First-principles data

La2RuAlO6 (P4/mmm, no. 123) by WC -> calculated bandgap energy 0.00 eV
TmAg2In (Fm-3m, no. 225) by r²SCAN+rVV10 -> calculated bandgap energy 0.00 eV
wurtzite AlN (P63mc) by PBEsol -> calculated bandgap energy 4.11 eV; vs experimental value: band gap = 6.0 eV (wurtzite, 300 K)
Zr3Si3N8 (Imm2, no. 44) by PBE -> calculated bandgap energy 0.98 eV